First-principles data

RPBE//r2SCAN+rVV10 run on Si(100) 2×1 with both atoms of every dimer bearing one H, and I in place of 0.8 H per nm², removal of one surface atom as SiI(g), 1.18 nm^2 surface supercell (remark: not checked against measurements; an upper bound) finished: energy required for removal at the least strongly held site found, any ligands being taken from the surface = 5.27 eV
LAK on r2SCAN geometries run on amorphous multicomponent oxide with In, Ga and Zn cations in a mole ratio of 3:1:1, O atom (bonded to 4 In; 3.00 Å from the defect) at an O vacancy holding two H (charge 0; as two H on metals; the missing O was bonded to 2 In and 2 Zn; nearest metals Zn at 1.9 Å, In at 2.2 Å, Zn at 2.5 Å, In at 2.5 Å and Zn at 3.0 Å) (remark: such values missed their lab check; a learned potential made the glass) finished: NQCC C_Q for ¹⁷O = 1.47 MHz
ωB97X-V run on the gas-phase oxidative addition Ru(PhEt) + HCl → RuH(PhEt)Cl, PhEt: ethylbenzene finished: q_Hirshfeld(Ru) in the first reactant = 0.20 e
HSE06 hybrid DFT run on amorphous SiO2 with an amorphous Al2O3 overlayer, Al atom (bonded to 1 H at 1.62 Å, 3 O at 1.77 to 2.10 Å and 1 Si at 2.43 Å; bonded to the added H; 2.1 Å into the amorphous Al2O3 from the interface) at an O vacancy with added H (charge -1; 1.2 Å into the amorphous Al2O3 from the interface) in a stack (remark: one small model of the interface; atoms move off their sites) finished: IAO-derived net atomic charge q(Al) in the ground state = 0.91 e
optB88-vdW//rev-vdW-DF2 run on conversion of surface-bound N(CH3)2 and H2O into surface-bound HN(CH3)2 and OH on Mo(111) (remark: not checked against measurements) finished: reaction energy relative to isolated adsorbed species, without coadsorbate interactions = -0.52 eV
RPBE ΔSCF on r2SCAN+rVV10 geometries run on clean CoSi2(111) with the surface stacking sequence Si/Co/Si, O atom (bonded to 2 Si of the surface) of reacted O3 (split into 2 × O (on Si) and O (on Co and Si)), 0.91 nm⁻² coverage (remark: its lab check passed, but had no case like this; other products may be lower) finished: binding energy of the O 1s photoemission line (zero at the Fermi level, calibrated using one measured line) = 530.89 eV
ωB97M-V/SMD//B3LYP-D4 with no outer waters run on the aqueous conversion of [Zr(H3SiO4)(OH)4(H2O)]⁻ (distorted octahedral, singlet, ligand bound by 1 O, protonated at O ×3) to [Zr(H3SiO4)(OH)4]⁻ (trigonal bipyramidal, singlet, ligand bound by 1 O, protonated at O ×3), balanced by liquid water; ligand, in any protonation state: silicate (remark: not checked against measurements) finished: standard Gibbs free energy change at 25 °C = 4.9 kJ/mol
ωB97M-V/C-PCM//B3LYP-D4 with no outer waters and a literature proton hydration energy run on aqueous half-reaction [IrCl6]²⁻ + e⁻ ⇌ [IrCl6]³⁻ (remark: the same calculation in ωB97M-V/SMD missed its lab check) finished: E° vs SHE = 1.30 V
DFT-LDA run on Sc/P co-doped tetragonal HfO2 (P42/nmc) with 9.38% Sc and 9.38% P on the cation sites, fully relaxed, single Hf26Sc3P3O64 SQS (remark: not checked against measurements; the tetragonal cell is distorted, and is tetragonal only on average) finished: computed energy gap (counting any defect levels) = 4.3 eV
r2SCAN meta-GGA run on amorphous In-Ga-Zn oxide (In:Ga:Zn = 10:1:1), In atom (bonded to 5 O; 3.88 Å from the defect) at an O vacancy holding two H (charge +2; as one H on metal and a hydroxyl; the missing O was bonded to 3 In; nearest metals In at 1.8 Å, In at 2.3 Å, In at 2.3 Å, In at 3.2 Å and In at 3.6 Å) (remark: not checked against measurements; a learned potential made the glass; without the cell's charged background, about 0.2 eV higher per unit of positive charge; with the core hole its sign may differ) finished: In 1s BE shift (initial state only) vs. mean In BE of the defect-free film = -0.06 eV, initial-state In 1s core-level binding energy shift relative to the same atom in the defect-free structure = 0.17 eV
r2SCAN meta-GGA run on substitutional N on the O site in amorphous In-Ga-O (In:Ga = 2:1), O site with d(O–Ga) = 1.83 Å and d(O–In) = 2.11, 2.19 Å in the defect-free cell (remark: a learned potential made the glass; not checked against measurements, and a related check on crystals missed; a single hole may be bound too weakly; one site in one model) finished: effective electron–electron correlation energy U = 0.73 eV
TASK run on oxygen interstitial near the heterointerface of an amorphous Al2O3 film on amorphous InGaZnO4, 5.3 Å into the amorphous InGaZnO4 from interface 2, bonded to 1 Ga + 1 O + 1 Zn at charge +2, bonded to 1 Ga + 2 In at charge -2 (remark: one site in one model; the glass itself may hold the carrier; not converged with the cell's size; its depth differs with its charge; the same calculation in HSE06 missed its lab check) finished: Fermi level above the amorphous InGaZnO4 VBM at which charge states 0 and -2 have equal formation energy = 0.83 eV
r2SCAN meta-GGA run on dihafnium silicide [#140], off-center Cl on the Hf site (remark: not checked against measurements) finished: ΔE_f relative to the most stable Cl site (Hf-rich limit set by E_f = 0 for a native defect) = 5.62 eV, ΔE_f relative to the most stable Cl site (Si-rich limit set by E_f = 0 for a native defect) = 0.00 eV, formation energy above that of the most favorable Cl site, for chemical potentials at the middle of their allowed range = 2.30 eV
rev-vdW-DF2 run on solid Ni(C10H20N3S2)2 (C10H20N3S2 has SMILES CCN(CC)C(=S)N=C([S-])N(CC)CC), molecular solid, space group: P-1, formula units per primitive cell: 2 (remark: this method missed its lab check on differences between like compounds; melting and decomposition are ignored; this method overstates metal-organics' vapor pressures, on average over tenfold; a very soft mode may overstate the entropy and pressure; this functional's sublimation energies depend on the pseudopotentials) finished: log10 VP (Pa, 25 °C) = -16.8, log10 VP (Pa, 275 °C) = 0.5, log10 VP (Pa, 325 °C) = 2.2, log10 VP (Pa, 375 °C) = 3.6, temperature at which the vapour pressure of the solid reaches 1 Torr = 596 K
LAK on r2SCAN geometries run on amorphous In-Ga oxide (In:Ga = 1:1), O atom (bonded to 1 In and 2 Ga; 2.87 Å from the defect) at an O vacancy holding one H (charge -1; as H on metal; the missing O was bonded to 3 In and 1 Ga; nearest metals In at 2.0 Å, Ga at 2.1 Å, In at 2.2 Å, In at 2.4 Å and Ga at 3.2 Å) (remark: such values missed their lab check; a learned potential made the glass; it may ionize in a larger cell; metals trap two of the electrons, and in HSE06 such forms are almost never as stable as charge +1) finished: NQCC C_Q for ¹⁷O = 3.74 MHz
r2SCAN meta-GGA run on aluminum at the coincidence-lattice interface between Mo(110) and bcc Ta(110), solute coverage 1 atom per 0.63 nm², 9:8 coincidence cell, 19.5° rotation, Ta strained 1.1% and 1.1% (remark: this method missed its lab check; an idealized interface, with no sites tried inside the Ta; an atom of the conductor has entered the other material) finished: Rice-Wang strengthening energy per solute atom (positive = strengthening, negative = embrittling), solute remaining on the Ta surface = -0.68 eV, change in work of separation per area for cleavage that leaves the solute on tantalum = -0.17 J m-2